Simulation summary

quaternary Heusler SnNiCoMn
functional: LDA+SOC
electronic DOS in a window of about ±0.2 eV centered on the Fermi energy: 0.921 states/eV per atom
maximum local spin moment: 3.280 Bohr magnetons
maximum absolute local orbital moment: 0.049 Bohr magnetons